Ti2Ge (space group I4/mcm, #140), point defect In_Ge, 1 out of 8
functional: HISS
density of states within about 0.4 eV of the Fermi level: 0.364 states/eV per atom

Zn5MgSe4Te2 (space group P31m, #157), (10-10) face, t_film = 18.5 Å
functional: HISS
ionization energy: 6.39 eV

Si2CN4 (space group Aea2, #41), point defect Rh_Si, doped with 25% rhodium
functional: B3PW91
computed widest gap near the Fermi level: 2.561 eV
computed gap between filled and empty levels: 1.586 eV
net spin moment of the cell: 1 μB
largest spin moment on one atom: 0.506 μB

CuAlTe2 (space group I-42d), Fe substituting for Cu, 1 in 8
functional: DFT-r2SCAN
lattice constant a: 6.053 Å
lattice constant c: 12.02 Å
mean distance from the doped site to its 4 nearest neighbours: 2.612 Å
change in volume per atom: 0.418 %